Calculated properties

At the ωB97X-D3(BJ) level, gaseous AlMe2(OAc)⁺ (doublet, cation of: (acetato)dimethylaluminium) shows an O–Al–O valence angle of 72 deg.

At the ωB97X-D3(BJ) level, gaseous AlMe2(O2CH)⁺ (doublet, cation of: (formato)dimethylaluminium) shows an O–Al–O valence angle of 71 deg.